First-principles data

HSE06 hybrid DFT run on Mo2C (P-31m), Si substituting for C (site 1 of 2), 1 in 9 finished: energy of substitution = 2.82 eV
DFT (PBEsol) run on Li2CaHfF8 (No. 82), Se substituting for F (next to 1 Hf and 1 Li), site fraction 1/32 finished: energy of substitution = 6.86 eV